DFT results

We ran LAK on r²SCAN geometries on an O atom (bonded to 4 In; 3.41 Å from the defect) at interstitial H (charge -1; as a hydroxyl; nearest metals In at 2.6 Å, In at 2.7 Å, In at 2.7 Å, In at 3.2 Å and In at 3.2 Å) in amorphous In2O3 (remark: such values missed their lab check; a learned potential made the glass; it may ionize in a larger cell; metals trap two of the electrons, and in HSE06 such forms are almost never as stable as charge +1; includes a lasting rearrangement of the glass; the sign means little, as η is near 1) and found that its ¹⁷O QCC (C_Q) is -1.72 MHz.
We ran DD-r²SCAN on a nickel-for-silicon substitution (Ni_Si) in 4H-carborundum (Si_h site, net magnetic moment 3 μB when the charge is -1 and 2 μB when it is -2) and found that its (-/2-) defect level above the top of the valence band is 2.42 eV and its (-/2-) defect level below the bottom of the conduction band is 1.08 eV.
We ran hybrid DFT (HSE06) on Zn on Ga's site next to a vacancy of Ga in β-Ga2O3 (C2/m) (in the lowest form on its migration path) (remark: the pair may not be bound; a rival form or path lies close; not checked against measurements) and found that its relaxation volume in charge state -4 with the Fermi level at the valence band maximum is 9.5 Å³ and its relaxation volume ΔV_rel of the -4 charge state, Fermi energy at the conduction band edge is -20.2 Å³.
When a boron-for-antimony substitution (B_Sb) in cubic aluminium antimonide (q = -2) is calculated with hybrid DFT (HSE06), the onsite force constant Φii of the boron atom along any direction is 12.5 eV/Å².
When the gas-phase dissociation NbF4(NHMe)⁺ → NbF3(NHMe) + F⁺ is calculated with ωB97M-V//ωB97X-D3(BJ) (remark: not checked against measurements; the ion is at best metastable), the dissociation energy at 0 K is 13.51 eV.
When gaseous ScCl3(NH3) (name: amminetrichloroscandium) is calculated with ωB97M-V//ωB97X-D3(BJ) (remark: not checked against measurements), the vertical ionization energy is 11.01 eV, the adiabatic ionization potential is 10.20 eV, the E(neutral) − E(anion) with both at the neutral equilibrium geometry is 0.19 eV, the adiabatic electron affinity (EA_a) is 0.74 eV and the VDE of the anion is 1.49 eV.
We ran PBEsol ΔSCF on r²SCAN+rVV10 geometries on a C atom (in C4H8O; bonded to 3 H and C) of reacted butanal (inserted into a surface Si-N bond) on amorphous Si3N4 (NH2: 4.3 nm⁻², NH: 4.3 nm⁻²) (coverage = 0.86/nm2) (remark: not checked against measurements; one small patch, and a learned potential made the glass; the surface is metastable, as it has a lower form; other products may be lower) and found that its core-level C 1s binding-energy shift (relative to C bonded to 3 H and C in gaseous butanal) is -1.25 eV.
When a Si vacancy close to the Si(001)/SiO2 interface in model no. 3 (Δz = 2.0 Å into Si from interface 2, site with coordination 4 (all Si)) is calculated with hybrid DFT (HSE06) (remark: one site in one model; the defect moves or rebonds away from this site), the total spin magnetization in charge state -2 is 0.00 μB and the minimum Si–Si distance across the vacancy (q = -2) is 2.39 Å.
We ran LC-ωPBE-D3(BJ)/SMD//B3LYP-D4 on the reaction of Si(OH)3-OH with HF in water that breaks the Si-O bond (no further explicit waters, etchant at 1 mol/L, associative path) (remark: this method missed its lab check; in ωB97M-V/SMD it lies below a neighboring minimum, so is no barrier from that side) and found that its ΔG of TS2 vs. separated reactants (Si–O cleavage, 25 °C) is 7.6 kJ mol⁻¹.
When an O atom (bonded to 1 In and 2 Ga; 2.89 Å from the defect) at an O vacancy (charge 0; the missing O was bonded to 1 Ga and 3 Zn; nearest metals Zn at 1.7 Å, Zn at 1.8 Å, Ga at 1.8 Å, Zn at 2.6 Å and In at 3.4 Å) in amorphous InGaZnO4 is calculated with HSE06 on r²SCAN geometries (remark: such values missed their lab check; a learned potential made the glass), the ¹⁷O QCC (C_Q) is 5.95 MHz.
We ran PBE0-D3(BJ) on the gas-phase reaction Sn(NMe2)4 → Sn(NMe2)3 + NMe2 and found that its Sn-N internuclear distance to the outgoing ligand in the undissociated reactant is 2.023 Å, its total Wiberg-Mayer bond order to the leaving ligand is 0.78, its relaxed force constant of the dissociating bond is 256 N/m, its net Bader charge on the leaving group in the reactant is -0.54 e and its De (frozen fragment geometries) is 260 kJ mol⁻¹.
We ran LAK on r²SCAN geometries on an O atom (bonded to 3 In and 1 Ga at 1.90 to 2.30 Å) in amorphous InGaO_x (In/Ga = 3/1) (pristine, quenched model 2) (remark: such values missed their lab check; a learned potential made the glass; the sign means little, as η is near 1) and found that its ¹⁷O QCC (C_Q) is -1.95 MHz.
When the reaction O-H* + HfCl4 → O-HfCl3* + HCl at a full inhibitor layer of acetylacetone (enol) (bound by Hacac + OH* → C5H7O2* + H2O; 2.0 per nm²), less one molecule per cell, on amorphous TiO2 with 4.1 OH/nm² (surface cell area 1.46 nm², p = 10 Pa) is calculated with transition-state theory on rev-vdW-DF2//r²SCAN+rVV10 (remark: not checked against measurements; one patch of a glass that a learned potential made; with estimated vibrations), the Arrhenius Ea of the reaction from the adsorbed state at 250 °C is 0.71 eV, the log10 of the first-order rate constant for reaction of the adsorbed species, in s⁻¹, at 250 °C is 6.3, the lg(k_rev/s⁻¹), T = 250 °C is 7.1, the activation energy from the local Arrhenius slope for gaseous product desorption at 250 °C is 0.33 eV, the log10 of the desorption rate constant of the gaseous product in s⁻¹ at 250 °C is 12.6 and the log10 of the reaction probability at 250 °C is 0.0.
When an extra In atom in amorphous SiOₓ with x = 1.5 (Fermi level at mid-gap) is calculated with PBEsol on r²SCAN geometries (remark: not checked against measurements; the glass is a bond-switching model), the energetically favored charge state is 1 e.
We ran ωB97M-V//ωB97X-D3(BJ) on formation of the H⁺ fragment ion from gaseous Re(O)H⁺ by neutral loss of ReO (remark: not checked against measurements; a ground state's spin is unsure; lacks the spin-orbit correction) and found that its dissociation energy at 0 K is 8.07 eV.
When the second transition state in the aqueous cleavage of the Si-N bond of Si(OH)3-NHSiH3 (a cluster model of silicon nitride) by HF2⁻ (3 further explicit waters, etchant at 1 mol/L, associative path; at this point: 2 H transfers) is calculated with B3LYP-D4/C-PCM, the silicon–nitrogen separation along the bond to the leaving group is 1.823 Å and the absolute value of the imaginary frequency is 863 cm-1.